Formula & Case & Functional & Remark & ¹⁷O quadrupole coupling constant (C_Q) [MHz] \\
\hline
melt-quenched amorphous InGaZnO4 (quench rate 3 K/ps) & O atom (bonded to 3 Ga; 2.87 Å from the defect) at an O vacancy holding one H (charge -1; as H on metal; the missing O was bonded to 1 In and 2 Ga; nearest metals Ga at 1.6 Å, In at 1.6 Å, Ga at 2.2 Å, In at 3.1 Å and Ga at 3.6 Å) & LAK on r²SCAN geometries & such values missed their lab check; a learned potential made the glass; metals trap two of the electrons, and in HSE06 such forms are almost never as stable as charge +1 & 5.46 \\